Relaxed structures from a DFT study of the reaction O-WCl5* + H2O → O-WCl4(OH)* + HCl (co-reactant's ligand exchange; following O-H* + WCl6 → O-WCl5* + HCl; the grafted W is bonded to one O of the surface) on α-cristobalite SiO2(101) with 4.9 single silanols per nm²

They can include metastable forms, forms that only their symmetry keeps from distorting, and reference structures, such as a clean host or a free molecule. Many lattices were held, and may come from another functional. Learned potentials proposed many of the starting structures, and made any amorphous part.

A slab (5 Cl, 15 H, 64 O, 32 Si and 1 W atoms), relaxed in r2SCAN+rVV10 with the first 40 atoms held:
117
Lattice="12.8567 0 0 -2.0524 12.6918 0 0 0 25" pbc="T T F"
H 7.08 2.814 6
H 3.353 5.987 6
H -0.375 9.16 6
H 8.755 12.333 6
H 1.73 0.184 6.474
H 10.859 3.357 6.474
H 7.132 6.53 6.474
H 3.405 9.703 6.474
O 5.86 1.102 7.332
O 2.133 4.275 7.332
O 11.262 7.448 7.332
O 7.535 10.621 7.332
Si 6.589 2.542 7.355
Si 2.862 5.715 7.355
Si -0.866 8.888 7.355
Si 8.264 12.061 7.355
Si 2.254 0.295 7.843
O 9.267 0.518 7.774
Si 11.383 3.467 7.843
O 5.539 3.691 7.774
Si 7.656 6.64 7.843
O 1.812 6.864 7.774
Si 3.929 9.813 7.843
O 10.941 10.037 7.774
O 0 2.816 7.898
O 9.129 5.989 7.898
O 5.402 9.162 7.898
O 1.675 12.335 7.898
Si 5.232 0.017 8.345
O 2.383 1.84 8.29
Si 1.505 3.19 8.345
O 11.512 5.013 8.29
Si 10.634 6.363 8.345
O 7.785 8.186 8.29
Si 6.907 9.536 8.345
O 4.058 11.358 8.29
O 7.806 2.577 8.414
O 4.078 5.75 8.414
O 0.351 8.923 8.414
O 9.481 12.096 8.414
Si 1.649 8.063 8.849
Si 10.775 11.24 8.843
Si 9.108 1.719 8.853
O 10.409 2.676 8.864
Si 5.378 4.893 8.855
O 6.681 5.848 8.865
O 2.949 9.024 8.869
O -0.768 12.185 8.869
O 1.547 3.848 9.814
O 10.649 7.007 9.825
O 6.956 10.17 9.824
O 5.242 0.615 9.851
O 8.937 1.135 10.349
O 1.444 7.472 10.34
O 10.526 10.673 10.332
O 5.186 4.325 10.355
O 0.165 2.122 11.204
Si 4.651 0.413 11.336
Si 0.899 3.566 11.258
O 9.258 5.34 11.283
Si 10.025 6.764 11.293
O 5.487 8.527 11.25
Si 6.312 9.922 11.277
O 1.803 11.688 11.393
O -0.153 4.736 11.614
O 5.309 11.146 11.602
O 3.637 1.613 11.691
O 9.011 7.964 11.659
Si 11.072 10.853 11.838
Si 9.46 1.348 11.871
Si 5.712 4.529 11.877
Si 1.971 7.62 11.862
O -0.32 10.162 11.925
O 3.454 7.025 12.033
O 10.939 0.729 12.079
O 7.177 3.884 12.062
O 9.574 2.912 12.241
O -1.586 12.404 12.248
Si 12.484 1.096 12.346
O 5.842 6.091 12.266
O 2.076 9.194 12.264
Si 1.19 10.527 12.309
O 5.836 0.422 12.435
O 2.068 3.611 12.372
Si 8.711 4.273 12.382
O 11.225 6.785 12.379
Si 4.982 7.452 12.359
O 7.465 9.918 12.405
O 8.431 0.566 12.842
Si 3.391 2.784 12.791
Si -0.354 5.872 12.755
O 0.952 6.831 12.834
Si 8.802 9.096 12.809
O 10.068 10.105 12.845
Si 5.118 12.249 12.769
O 4.674 3.761 12.854
O -0.167 1.803 13.8
O 5.219 8.053 13.848
O 8.817 4.889 13.874
O 1.195 11.042 13.884
H 4.999 8.976 14.028
O 4.929 11.407 14.144
H 0.727 1.754 14.17
O 2.996 2.163 14.238
H 9.697 5.074 14.226
O -0.704 5.176 14.18
H -0.399 4.272 14.321
O 8.684 8.469 14.291
H 7.892 7.96 14.494
H 3.613 1.607 14.731
H 4.419 11.793 14.867
Cl -0.509 9.084 15.262
Cl 2.742 9.317 15.707
W 0.956 10.76 15.695
Cl -0.728 12.309 15.787
Cl 2.485 12.542 16.096
Cl 0.758 10.437 17.954

A slab (5 Cl, 17 H, 65 O, 32 Si and 1 W atoms), relaxed in r2SCAN+rVV10 with the first 40 atoms held:
120
Lattice="12.8567 0 0 -2.0524 12.6918 0 0 0 25" pbc="T T F"
H 7.08 2.814 6
H 3.353 5.987 6
H -0.375 9.16 6
H 8.755 12.333 6
H 1.73 0.184 6.474
H 10.859 3.357 6.474
H 7.132 6.53 6.474
H 3.405 9.703 6.474
O 5.86 1.102 7.332
O 2.133 4.275 7.332
O 11.262 7.448 7.332
O 7.535 10.621 7.332
Si 6.589 2.542 7.355
Si 2.862 5.715 7.355
Si -0.866 8.888 7.355
Si 8.264 12.061 7.355
Si 2.254 0.295 7.843
O 9.267 0.518 7.774
Si 11.383 3.467 7.843
O 5.539 3.691 7.774
Si 7.656 6.64 7.843
O 1.812 6.864 7.774
Si 3.929 9.813 7.843
O 10.941 10.037 7.774
O 0 2.816 7.898
O 9.129 5.989 7.898
O 5.402 9.162 7.898
O 1.675 12.335 7.898
Si 5.232 0.017 8.345
O 2.383 1.84 8.29
Si 1.505 3.19 8.345
O 11.512 5.013 8.29
Si 10.634 6.363 8.345
O 7.785 8.186 8.29
Si 6.907 9.536 8.345
O 4.058 11.358 8.29
O 7.806 2.577 8.414
O 4.078 5.75 8.414
O 0.351 8.923 8.414
O 9.481 12.096 8.414
Si 9.109 1.72 8.847
Si 1.646 8.061 8.847
Si 10.778 11.24 8.841
O 10.408 2.679 8.862
Si 5.377 4.89 8.854
O 6.678 5.848 8.864
O 2.949 9.021 8.87
O -0.768 12.186 8.867
O 5.26 0.62 9.849
O 1.559 3.869 9.803
O 10.653 7.009 9.825
O 6.922 10.148 9.842
O 8.957 1.119 10.337
O 5.194 4.281 10.338
O 1.41 7.468 10.329
O 10.549 10.668 10.329
O 0.218 2.12 11.178
Si 4.689 0.405 11.338
Si 0.934 3.57 11.253
O 9.275 5.372 11.326
Si 10.064 6.782 11.311
Si 6.354 9.925 11.335
O 5.574 8.515 11.402
O 1.893 11.654 11.398
O -0.131 4.717 11.635
O 3.644 1.572 11.704
O 9.083 7.997 11.703
O 5.348 11.141 11.701
Si 9.528 1.36 11.836
Si 5.753 4.48 11.849
Si 2.009 7.579 11.826
Si -1.718 10.856 11.819
O 3.485 6.951 11.876
O -0.255 10.156 11.885
O 10.999 0.72 12.032
O 7.221 3.828 12.006
O 9.652 2.928 12.174
O 5.885 6.043 12.213
O 2.131 9.148 12.25
O -1.508 12.41 12.209
Si 12.542 1.089 12.314
Si 1.257 10.487 12.289
O 5.881 0.452 12.432
O 2.115 3.612 12.353
Si 8.739 4.252 12.37
O 11.284 6.794 12.376
Si 4.971 7.366 12.38
O 7.552 9.991 12.418
O 8.505 0.606 12.834
Si 3.42 2.766 12.787
O 4.727 3.709 12.842
Si -0.31 5.867 12.765
O 1.016 6.798 12.833
Si 8.87 9.136 12.836
Si 5.177 12.318 12.793
O 10.154 10.13 12.857
O -0.122 1.783 13.776
O 8.793 4.783 13.894
O 4.85 7.833 13.908
O 1.251 10.994 13.873
H 0.775 1.759 14.142
O 3.003 2.168 14.238
H 9.636 5.09 14.248
O -0.669 5.203 14.203
O 8.678 8.485 14.292
O 5.01 11.656 14.278
H -0.364 4.304 14.369
H 5.498 8.387 14.386
H 3.614 1.617 14.745
H 7.952 8.851 14.827
H 4.264 11.957 14.82
H 5.955 10.368 15.046
Cl -0.395 9.001 15.271
O 6.361 9.544 15.395
Cl 2.851 9.38 15.734
W 1.005 10.728 15.681
Cl -0.707 12.242 15.751
Cl 2.49 12.576 16.073
H 6.038 9.452 16.297
Cl 0.806 10.447 17.952

A slab (5 Cl, 17 H, 65 O, 32 Si and 1 W atoms), relaxed in r2SCAN+rVV10 with the first 40 atoms held:
120
Lattice="12.8567 0 0 -2.0524 12.6918 0 0 0 25" pbc="T T F"
H 7.08 2.814 6
H 3.353 5.987 6
H -0.375 9.16 6
H 8.755 12.333 6
H 1.73 0.184 6.474
H 10.859 3.357 6.474
H 7.132 6.53 6.474
H 3.405 9.703 6.474
O 5.86 1.102 7.332
O 2.133 4.275 7.332
O 11.262 7.448 7.332
O 7.535 10.621 7.332
Si 6.589 2.542 7.355
Si 2.862 5.715 7.355
Si -0.866 8.888 7.355
Si 8.264 12.061 7.355
Si 2.254 0.295 7.843
O 9.267 0.518 7.774
Si 11.383 3.467 7.843
O 5.539 3.691 7.774
Si 7.656 6.64 7.843
O 1.812 6.864 7.774
Si 3.929 9.813 7.843
O 10.941 10.037 7.774
O 0 2.816 7.898
O 9.129 5.989 7.898
O 5.402 9.162 7.898
O 1.675 12.335 7.898
Si 5.232 0.017 8.345
O 2.383 1.84 8.29
Si 1.505 3.19 8.345
O 11.512 5.013 8.29
Si 10.634 6.363 8.345
O 7.785 8.186 8.29
Si 6.907 9.536 8.345
O 4.058 11.358 8.29
O 7.806 2.577 8.414
O 4.078 5.75 8.414
O 0.351 8.923 8.414
O 9.481 12.096 8.414
Si 9.111 1.723 8.844
Si 1.649 8.063 8.848
Si 10.777 11.238 8.85
O 10.41 2.679 8.865
Si 5.379 4.893 8.857
O 6.68 5.851 8.864
O 2.95 9.023 8.869
O -0.769 12.185 8.869
O 1.538 3.843 9.815
O 10.678 7.024 9.813
O 6.909 10.161 9.836
O 5.227 0.603 9.857
O 8.944 1.142 10.341
O 1.439 7.461 10.329
O 10.534 10.67 10.34
O 5.212 4.322 10.36
O 0.228 2.08 11.237
O 9.224 5.334 11.183
Si 10.012 6.747 11.25
Si 4.637 0.403 11.347
Si 0.913 3.547 11.269
O 5.478 8.511 11.3
Si 6.287 9.912 11.303
O 1.799 11.675 11.425
O -0.185 4.681 11.617
O 8.986 7.937 11.603
O 3.632 1.607 11.71
O 5.288 11.13 11.679
Si 9.502 1.385 11.842
Si 5.722 4.526 11.889
Si 1.943 7.601 11.859
Si 11.067 10.813 11.86
O 3.423 6.994 12.044
O -0.322 10.135 11.954
O 10.962 0.743 12.055
O 7.196 3.904 12.108
O 9.616 2.948 12.21
Si 8.741 4.3 12.339
O 5.839 6.093 12.274
O 2.068 9.17 12.26
Si 1.187 10.509 12.349
O -1.601 12.356 12.298
O 5.847 0.431 12.423
Si 12.511 1.069 12.375
O 2.095 3.644 12.362
O 11.175 6.734 12.373
Si 4.936 7.428 12.384
O 7.462 9.922 12.407
Si -0.39 5.833 12.741
O 8.455 0.638 12.821
Si 3.392 2.785 12.811
O 0.914 6.786 12.794
Si 8.77 9.043 12.769
O 10.045 10.034 12.832
Si 5.153 12.318 12.76
O 4.691 3.749 12.858
O -0.17 1.765 13.832
O 8.97 4.988 13.798
O 4.983 8.071 13.881
O 1.228 11.01 13.915
H 9.876 4.943 14.143
O -0.767 5.149 14.169
O 8.439 8.325 14.185
O 5.067 11.627 14.246
H 0.673 1.616 14.286
O 2.984 2.195 14.255
H 8.791 7.44 14.338
H 5.859 8.206 14.267
H -0.349 4.307 14.385
H 3.555 1.595 14.762
H 3.854 10.777 14.966
H 5.249 12.226 14.98
H 3.351 9.264 15.14
Cl 1.358 8.367 15.475
O 3.258 10.172 15.486
Cl -1.048 9.927 15.615
W 1.144 10.752 15.749
Cl 4.691 0.03 15.915
Cl -0.254 12.595 16.232
Cl 1.535 10.405 17.958

A slab (5 Cl, 17 H, 65 O, 32 Si and 1 W atoms), relaxed in r2SCAN+rVV10 with the first 40 atoms held:
120
Lattice="12.8567 0 0 -2.0524 12.6918 0 0 0 25" pbc="T T F"
H 7.08 2.814 6
H 3.353 5.987 6
H -0.375 9.16 6
H 8.755 12.333 6
H 1.73 0.184 6.474
H 10.859 3.357 6.474
H 7.132 6.53 6.474
H 3.405 9.703 6.474
O 5.86 1.102 7.332
O 2.133 4.275 7.332
O 11.262 7.448 7.332
O 7.535 10.621 7.332
Si 6.589 2.542 7.355
Si 2.862 5.715 7.355
Si -0.866 8.888 7.355
Si 8.264 12.061 7.355
Si 2.254 0.295 7.843
O 9.267 0.518 7.774
Si 11.383 3.467 7.843
O 5.539 3.691 7.774
Si 7.656 6.64 7.843
O 1.812 6.864 7.774
Si 3.929 9.813 7.843
O 10.941 10.037 7.774
O 0 2.816 7.898
O 9.129 5.989 7.898
O 5.402 9.162 7.898
O 1.675 12.335 7.898
Si 5.232 0.017 8.345
O 2.383 1.84 8.29
Si 1.505 3.19 8.345
O 11.512 5.013 8.29
Si 10.634 6.363 8.345
O 7.785 8.186 8.29
Si 6.907 9.536 8.345
O 4.058 11.358 8.29
O 7.806 2.577 8.414
O 4.078 5.75 8.414
O 0.351 8.923 8.414
O 9.481 12.096 8.414
Si 10.775 11.238 8.848
Si 9.108 1.719 8.853
O 10.409 2.676 8.867
Si 5.381 4.894 8.852
O 6.682 5.85 8.865
Si 1.653 8.063 8.852
O 2.949 9.028 8.867
O -0.771 12.186 8.869
O 1.517 3.829 9.823
O 10.666 7.013 9.82
O 6.943 10.205 9.81
O 5.227 0.619 9.851
O 1.487 7.455 10.341
O 10.52 10.667 10.336
O 8.923 1.147 10.354
O 5.209 4.324 10.354
O 9.247 5.324 11.232
O 5.455 8.536 11.17
Si 6.261 9.938 11.24
Si 4.589 0.451 11.326
O 0.119 2.146 11.275
Si 0.87 3.582 11.278
Si 10.005 6.754 11.263
O 1.687 11.761 11.375
O -0.165 4.777 11.618
O 8.965 7.944 11.596
O 5.241 11.14 11.591
O 3.633 1.702 11.661
Si 9.424 1.348 11.884
Si 5.711 4.574 11.876
Si 1.96 7.682 11.875
Si 11.028 10.837 11.861
O -0.364 10.167 11.989
O 10.894 0.728 12.11
O 7.171 3.939 12.13
O 5.849 6.147 12.212
O 3.441 7.108 12.155
O 2.052 9.269 12.184
O 9.537 2.909 12.277
Si 4.991 7.505 12.342
Si 1.146 10.585 12.333
O -1.649 12.389 12.272
O 5.773 0.421 12.435
Si 12.442 1.089 12.392
O 2.045 3.648 12.382
Si 8.721 4.298 12.381
O 11.168 6.795 12.387
O 7.41 9.935 12.376
Si 8.725 9.066 12.742
Si 5.055 12.259 12.743
O 8.375 0.557 12.834
Si 3.388 2.846 12.794
Si -0.375 5.922 12.751
O 0.911 6.901 12.823
O 9.993 10.064 12.832
O 4.653 3.851 12.856
O 8.95 4.992 13.836
O 5.272 8.229 13.777
O -0.211 1.744 13.866
O 1.267 11.091 13.883
H 6.18 8.153 14.113
O 3.07 2.196 14.234
H 9.854 4.947 14.183
O -0.74 5.235 14.181
O 8.349 8.351 14.155
H 5.006 10.531 14.192
O 4.816 11.484 14.178
H 0.638 1.581 14.298
H -0.27 4.432 14.431
H 8.77 7.508 14.362
H 3.748 2.174 14.929
H 3.614 11.723 15.221
Cl 2.65 8.933 15.42
Cl -0.544 9.374 15.397
W 1.278 10.775 15.732
O 2.834 11.813 15.853
Cl -0.084 12.584 16.122
H 5.087 0.741 16.395
Cl 5.269 2.034 16.532
Cl 1.259 10.343 17.983

A slab (5 Cl, 17 H, 65 O, 32 Si and 1 W atoms), relaxed in r2SCAN+rVV10 with the first 40 atoms held:
120
Lattice="12.8567 0 0 -2.0524 12.6918 0 0 0 25" pbc="T T F"
H 7.08 2.814 6
H 3.353 5.987 6
H -0.375 9.16 6
H 8.755 12.333 6
H 1.73 0.184 6.474
H 10.859 3.357 6.474
H 7.132 6.53 6.474
H 3.405 9.703 6.474
O 5.86 1.102 7.332
O 2.133 4.275 7.332
O 11.262 7.448 7.332
O 7.535 10.621 7.332
Si 6.589 2.542 7.355
Si 2.862 5.715 7.355
Si -0.866 8.888 7.355
Si 8.264 12.061 7.355
Si 2.254 0.295 7.843
O 9.267 0.518 7.774
Si 11.383 3.467 7.843
O 5.539 3.691 7.774
Si 7.656 6.64 7.843
O 1.812 6.864 7.774
Si 3.929 9.813 7.843
O 10.941 10.037 7.774
O 0 2.816 7.898
O 9.129 5.989 7.898
O 5.402 9.162 7.898
O 1.675 12.335 7.898
Si 5.232 0.017 8.345
O 2.383 1.84 8.29
Si 1.505 3.19 8.345
O 11.512 5.013 8.29
Si 10.634 6.363 8.345
O 7.785 8.186 8.29
Si 6.907 9.536 8.345
O 4.058 11.358 8.29
O 7.806 2.577 8.414
O 4.078 5.75 8.414
O 0.351 8.923 8.414
O 9.481 12.096 8.414
Si 9.101 1.717 8.847
Si 1.649 8.064 8.848
Si 10.775 11.239 8.845
O 10.41 2.667 8.867
Si 5.383 4.895 8.85
O 6.682 5.851 8.865
O 2.95 9.024 8.869
O -0.77 12.187 8.869
O 5.25 0.626 9.849
O 1.528 3.798 9.843
O 10.67 7.02 9.819
O 6.977 10.173 9.821
O 8.848 1.125 10.323
O 1.453 7.473 10.34
O 10.546 10.655 10.329
O 5.218 4.326 10.354
O 5.53 8.503 11.226
Si 4.695 0.405 11.343
Si 0.952 3.565 11.332
O 9.381 5.275 11.258
Si 10.077 6.734 11.291
Si 6.351 9.898 11.275
O 0.228 2.127 11.41
O 1.83 11.692 11.381
O 5.334 11.103 11.619
O 3.689 1.6 11.748
O -0.073 4.753 11.702
O 9.01 7.883 11.676
O 10.941 0.6 11.815
Si 9.477 1.278 11.807
Si 2.018 7.629 11.847
Si 11.093 10.822 11.837
Si 5.802 4.536 11.854
O -0.284 10.15 11.914
O 7.267 3.892 12.017
O 3.495 7.007 11.987
O 9.639 2.832 12.207
O 2.139 9.206 12.237
O 5.904 6.095 12.26
Si 5.017 7.439 12.338
Si 1.225 10.521 12.288
O -1.593 12.365 12.277
O 5.888 0.398 12.431
Si 12.401 1.016 12.378
O 2.174 3.646 12.398
Si 8.815 4.214 12.35
O 11.277 6.799 12.372
O 7.505 9.876 12.4
O 8.489 0.513 12.836
Si 3.495 2.813 12.8
Si -0.298 5.921 12.809
Si 8.832 9.037 12.808
O 10.109 10.031 12.831
Si 5.162 12.216 12.776
O 4.791 3.761 12.85
O 1.013 6.878 12.858
O 8.942 4.828 13.844
O 5.209 8.043 13.83
O 12.211 1.522 13.887
O 1.234 11.036 13.867
H 5.021 8.975 14.003
H 9.832 4.951 14.202
O 4.964 11.389 14.159
O 3.172 2.271 14.306
O -0.659 5.315 14.262
O 8.723 8.433 14.3
H -0.056 2.137 14.365
H 8.017 7.803 14.475
H 3.755 1.635 14.748
H -0.053 4.668 14.67
H 4.451 11.784 14.876
H 1.781 2.957 15.087
O 0.876 3.253 15.335
Cl -0.533 9.179 15.297
W 0.961 10.833 15.677
Cl -0.66 12.443 15.682
Cl 2.732 9.377 15.782
Cl 2.543 12.602 16.045
H 0.77 3.047 16.269
Cl 0.72 10.614 17.952

A slab (5 Cl, 17 H, 65 O, 32 Si and 1 W atoms), relaxed in r2SCAN+rVV10 with the first 40 atoms held:
120
Lattice="12.8567 0 0 -2.0524 12.6918 0 0 0 25" pbc="T T F"
H 7.08 2.814 6
H 3.353 5.987 6
H -0.375 9.16 6
H 8.755 12.333 6
H 1.73 0.184 6.474
H 10.859 3.357 6.474
H 7.132 6.53 6.474
H 3.405 9.703 6.474
O 5.86 1.102 7.332
O 2.133 4.275 7.332
O 11.262 7.448 7.332
O 7.535 10.621 7.332
Si 6.589 2.542 7.355
Si 2.862 5.715 7.355
Si -0.866 8.888 7.355
Si 8.264 12.061 7.355
Si 2.254 0.295 7.843
O 9.267 0.518 7.774
Si 11.383 3.467 7.843
O 5.539 3.691 7.774
Si 7.656 6.64 7.843
O 1.812 6.864 7.774
Si 3.929 9.813 7.843
O 10.941 10.037 7.774
O 0 2.816 7.898
O 9.129 5.989 7.898
O 5.402 9.162 7.898
O 1.675 12.335 7.898
Si 5.232 0.017 8.345
O 2.383 1.84 8.29
Si 1.505 3.19 8.345
O 11.512 5.013 8.29
Si 10.634 6.363 8.345
O 7.785 8.186 8.29
Si 6.907 9.536 8.345
O 4.058 11.358 8.29
O 7.806 2.577 8.414
O 4.078 5.75 8.414
O 0.351 8.923 8.414
O 9.481 12.096 8.414
Si 1.644 8.061 8.847
Si 10.777 11.24 8.843
Si 9.11 1.723 8.85
O 10.41 2.678 8.864
Si 5.378 4.891 8.857
O 6.68 5.849 8.864
O 2.949 9.019 8.871
O -0.768 12.186 8.869
O 1.555 3.86 9.806
O 10.685 7.025 9.813
O 5.247 0.617 9.851
O 6.912 10.131 9.851
O 5.21 4.293 10.348
O 1.383 7.466 10.324
O 10.539 10.671 10.334
O 8.954 1.155 10.354
O 0.228 2.093 11.187
O 9.266 5.329 11.197
Si 4.677 0.397 11.342
Si 0.929 3.552 11.253
Si 10.052 6.741 11.263
Si 6.335 9.914 11.347
O 5.53 8.522 11.424
O 1.885 11.643 11.403
O -0.154 4.69 11.623
O 9.031 7.931 11.642
O 3.629 1.564 11.712
O 5.366 11.154 11.716
Si 1.975 7.569 11.825
Si -1.738 10.84 11.831
Si 9.508 1.381 11.862
Si 5.733 4.506 11.872
O 3.448 6.936 11.86
O -0.269 10.16 11.896
O 10.979 0.747 12.059
O 7.213 3.885 12.071
O 9.631 2.946 12.24
O 5.849 6.065 12.248
Si 12.529 1.089 12.338
Si 8.747 4.295 12.339
O 2.1 9.133 12.259
Si 1.245 10.484 12.305
O -1.559 12.387 12.257
O 5.872 0.453 12.43
O 2.107 3.616 12.353
O 11.23 6.745 12.371
Si 4.912 7.382 12.411
O 7.553 9.944 12.419
O 8.481 0.628 12.85
Si 3.407 2.761 12.792
O 4.714 3.706 12.845
Si -0.343 5.838 12.751
O 0.97 6.782 12.821
Si 8.863 9.068 12.779
O 10.136 10.064 12.844
Si 5.163 12.322 12.815
O -0.125 1.806 13.786
O 8.932 5.006 13.796
O 4.755 7.837 13.926
O 1.246 10.997 13.88
H 0.77 1.76 14.159
O 2.978 2.174 14.242
H 9.826 4.97 14.167
O -0.721 5.155 14.18
O 8.676 8.389 14.247
H 8.624 7.425 14.281
O 4.999 11.652 14.286
H -0.357 4.28 14.359
H 5.371 8.403 14.474
H 3.566 1.598 14.751
H 4.297 11.975 14.871
H 6.007 10.256 15.078
H 7.161 9.209 15.183
Cl -0.395 8.999 15.262
O 6.232 9.37 15.41
W 0.996 10.741 15.696
Cl -0.747 12.242 15.709
Cl 2.839 9.428 15.805
Cl 2.437 12.619 16.079
Cl 0.717 10.482 17.956

A slab (5 Cl, 17 H, 65 O, 32 Si and 1 W atoms), relaxed in r2SCAN+rVV10 with the first 40 atoms held:
120
Lattice="12.8567 0 0 -2.0524 12.6918 0 0 0 25" pbc="T T F"
H 7.08 2.814 6
H 3.353 5.987 6
H -0.375 9.16 6
H 8.755 12.333 6
H 1.73 0.184 6.474
H 10.859 3.357 6.474
H 7.132 6.53 6.474
H 3.405 9.703 6.474
O 5.86 1.102 7.332
O 2.133 4.275 7.332
O 11.262 7.448 7.332
O 7.535 10.621 7.332
Si 6.589 2.542 7.355
Si 2.862 5.715 7.355
Si -0.866 8.888 7.355
Si 8.264 12.061 7.355
Si 2.254 0.295 7.843
O 9.267 0.518 7.774
Si 11.383 3.467 7.843
O 5.539 3.691 7.774
Si 7.656 6.64 7.843
O 1.812 6.864 7.774
Si 3.929 9.813 7.843
O 10.941 10.037 7.774
O 0 2.816 7.898
O 9.129 5.989 7.898
O 5.402 9.162 7.898
O 1.675 12.335 7.898
Si 5.232 0.017 8.345
O 2.383 1.84 8.29
Si 1.505 3.19 8.345
O 11.512 5.013 8.29
Si 10.634 6.363 8.345
O 7.785 8.186 8.29
Si 6.907 9.536 8.345
O 4.058 11.358 8.29
O 7.806 2.577 8.414
O 4.078 5.75 8.414
O 0.351 8.923 8.414
O 9.481 12.096 8.414
Si 9.101 1.717 8.848
Si 1.649 8.064 8.847
Si 10.775 11.239 8.845
O 10.41 2.667 8.866
Si 5.382 4.895 8.85
O 6.682 5.851 8.864
O 2.949 9.025 8.868
O -0.77 12.187 8.868
O 5.252 0.627 9.847
O 1.528 3.796 9.844
O 10.67 7.017 9.82
O 6.977 10.177 9.819
O 8.85 1.125 10.324
O 1.455 7.469 10.337
O 10.544 10.652 10.327
O 5.215 4.325 10.353
O 5.531 8.505 11.221
Si 4.694 0.407 11.341
Si 0.95 3.562 11.332
O 9.376 5.275 11.26
Si 10.076 6.733 11.294
Si 6.35 9.901 11.273
O 0.225 2.124 11.404
O 1.83 11.693 11.378
O 5.332 11.105 11.616
O 3.689 1.603 11.741
O -0.076 4.749 11.703
O 9.013 7.885 11.677
O 10.94 0.6 11.82
Si 9.476 1.279 11.809
Si 2.02 7.628 11.845
Si 11.094 10.819 11.835
Si 5.8 4.536 11.852
O -0.282 10.148 11.908
O 7.262 3.887 12.014
O 3.497 7.009 11.987
O 9.636 2.833 12.21
O 2.141 9.206 12.23
O 5.907 6.096 12.253
Si 5.02 7.44 12.334
Si 1.227 10.521 12.283
O -1.592 12.362 12.272
O 5.885 0.4 12.431
Si 12.404 1.013 12.377
O 2.168 3.64 12.403
Si 8.809 4.213 12.351
O 11.276 6.792 12.375
O 7.506 9.88 12.396
O 8.486 0.512 12.836
Si 3.494 2.812 12.799
O 4.786 3.766 12.849
Si -0.296 5.917 12.811
Si 8.831 9.04 12.808
O 10.112 10.028 12.832
Si 5.159 12.216 12.775
O 1.014 6.876 12.853
O 8.927 4.827 13.846
O 5.221 8.045 13.825
O 12.223 1.515 13.887
O 1.236 11.031 13.864
H 5.02 8.974 14.002
H 9.813 4.955 14.209
O 4.958 11.385 14.155
O 3.178 2.264 14.304
O -0.649 5.313 14.266
O 8.713 8.438 14.3
H -0.046 2.126 14.373
H 7.973 7.851 14.486
H 3.766 1.634 14.746
H -0.043 4.664 14.672
H 4.452 11.781 14.875
H 1.787 2.945 15.088
O 0.884 3.239 15.344
Cl -0.52 9.157 15.289
W 0.966 10.817 15.674
Cl -0.66 12.419 15.688
Cl 2.742 9.365 15.77
Cl 2.543 12.591 16.049
H 0.792 3.042 16.282
Cl 0.732 10.588 17.949

A slab (5 Cl, 17 H, 65 O, 32 Si and 1 W atoms), relaxed in r2SCAN+rVV10 with the first 40 atoms held:
120
Lattice="12.8567 0 0 -2.0524 12.6918 0 0 0 25" pbc="T T F"
H 7.08 2.814 6
H 3.353 5.987 6
H -0.375 9.16 6
H 8.755 12.333 6
H 1.73 0.184 6.474
H 10.859 3.357 6.474
H 7.132 6.53 6.474
H 3.405 9.703 6.474
O 5.86 1.102 7.332
O 2.133 4.275 7.332
O 11.262 7.448 7.332
O 7.535 10.621 7.332
Si 6.589 2.542 7.355
Si 2.862 5.715 7.355
Si -0.866 8.888 7.355
Si 8.264 12.061 7.355
Si 2.254 0.294 7.843
O 9.266 0.518 7.774
Si 11.383 3.467 7.843
O 5.539 3.691 7.774
Si 7.656 6.64 7.843
O 1.812 6.864 7.774
Si 3.929 9.813 7.843
O 10.942 10.037 7.774
O 0 2.816 7.898
O 9.129 5.989 7.898
O 5.402 9.162 7.898
O 1.675 12.335 7.898
Si 5.232 0.017 8.345
O 2.383 1.84 8.29
Si 1.505 3.19 8.345
O 11.512 5.013 8.29
Si 10.634 6.363 8.345
O 7.785 8.186 8.29
Si 6.907 9.536 8.345
O 4.058 11.358 8.29
O 7.806 2.577 8.414
O 4.078 5.75 8.414
O 0.351 8.923 8.414
O 9.48 12.096 8.414
Si 9.101 1.717 8.848
Si 1.65 8.064 8.848
Si 10.775 11.239 8.846
O 10.41 2.667 8.867
Si 5.382 4.894 8.851
O 6.682 5.851 8.866
O 2.95 9.025 8.869
O -0.77 12.187 8.869
O 5.253 0.629 9.847
O 1.525 3.795 9.844
O 10.667 7.02 9.818
O 6.976 10.182 9.817
O 8.853 1.124 10.325
O 1.462 7.472 10.34
O 10.544 10.656 10.33
O 5.217 4.324 10.354
O 5.541 8.508 11.224
Si 4.699 0.413 11.343
Si 0.956 3.571 11.337
O 9.388 5.282 11.275
Si 10.081 6.742 11.296
Si 6.355 9.908 11.272
O 0.234 2.134 11.431
O 1.834 11.7 11.385
O 5.333 11.107 11.621
O 3.694 1.609 11.745
O -0.067 4.762 11.703
O 9.015 7.892 11.68
O 10.948 0.601 11.818
Si 9.484 1.279 11.808
Si 2.029 7.634 11.846
Si 11.099 10.821 11.836
Si 5.809 4.535 11.851
O -0.276 10.151 11.902
O 7.272 3.886 12.006
O 3.507 7.018 11.994
O 9.646 2.833 12.204
O 5.916 6.095 12.249
O 2.149 9.213 12.23
Si 5.033 7.441 12.334
Si 1.231 10.525 12.284
O -1.587 12.363 12.277
O 5.892 0.408 12.431
Si 12.407 1.013 12.389
O 2.185 3.658 12.395
Si 8.817 4.212 12.355
O 11.288 6.814 12.369
O 7.515 9.895 12.39
O 8.495 0.514 12.837
Si 3.5 2.82 12.799
Si -0.291 5.933 12.809
Si 8.834 9.049 12.809
O 10.122 10.027 12.835
Si 5.164 12.222 12.777
O 4.8 3.764 12.854
O 1.024 6.885 12.858
O 5.249 8.042 13.827
O 12.216 1.501 13.903
O 8.926 4.807 13.857
O 1.231 11.031 13.867
H 5.017 8.962 14.01
H 9.809 4.96 14.217
O 4.964 11.397 14.16
O 3.171 2.272 14.303
O -0.652 5.328 14.262
O 8.697 8.45 14.301
H -0.062 2.124 14.382
H 7.909 7.931 14.494
H 3.75 1.634 14.744
H -0.046 4.675 14.662
H 4.454 11.794 14.878
H 1.78 2.972 15.082
O 0.876 3.273 15.325
Cl -0.506 9.137 15.283
Cl 2.762 9.353 15.733
W 0.976 10.798 15.676
Cl -0.654 12.396 15.731
Cl 2.54 12.58 16.056
H 0.788 3.139 16.274
Cl 0.773 10.52 17.947
